First-principles data

With GGA-PBEsol, we obtain for Ni in Fm-3m, #225 (uniaxial strain ∥ [110]: -0.75%) a calculated band gap of 0.00 eV. Experimentally, unstrained Ni (Fm-3m) has a band gap of 0 eV (a metal, no gap). Calculations on ordered Si0.5Ge0.5 in R-3m, #166 (under biaxial strain of +1% in the (0001) plane) with PBE0@PBE yield a calculated band gap of 1.50 eV. Experimentally, Si0.5Ge0.5 (alloy, amorphous) has an optical gap of 1.45 eV (film, hydrogenated a-Si,Ge:H, about 50 at.% Ge, glow discharge, Tauc plot). Calculations on TiAl in R-3m, #166 with LAK yield a calculated band gap of 0.00 eV. In the lab, TiAl (phase not stated) shows a band gap of 0 eV (metallic, no gap). Calculations on W4S4Se3Te in Pm with HSE06@PBE yield a calculated band gap of 1.35 eV.